Computed values

When Ge2Sn3SiN8 (space group C2) is calculated with DFT-PBEsol (remark: doubtful: the cell and its end members may not have kept one structure), the formation energy referenced to the I-42d phases of GeSi2N4 and GeSn2N4 is 56.22 meV/atom.